Simulation summary

[r2SCAN] NiIrZrHf [F-43m, #216]: volume = 16.9 Å³/atom